{"compound": "isolated Bi atom adsorbed at the B-type ledge of Rh(111) (triangular microfacet geometry)", "method": "DFT-PBEsol", "closest Rh contact distance at the base of the step [angstrom]": 2.76, "Bader charge at the step's foot [e]": 0.46, "absolute Hirshfeld spin moment at the foot of the step [Bohr magnetons]": 0.00}
{"compound": "a single Mo adatom on two layers of pseudomorphic Rh on Cu(111)", "method": "r2SCAN+rVV10", "remark": "the adatom is metastable, as it's lower once it enters or rearranges the surface; the adatom is partly embedded, or the surface buckles under it; probably depends on the cell's size; the slab's magnetism may be an artefact; the added element's arrangement is assumed", "shortest distance to an Rh atom at the most stable adsorption site [angstrom]": 2.39, "Δz from the clean surface's topmost atom, at the most stable binding site [angstrom]": 0.89, "Bader charge in the ground-state adsorption site [e]": 0.88, "adatom local spin magnetic moment, magnitude, by Hirshfeld analysis at the energetically most favorable site [Bohr magnetons]": 0.63}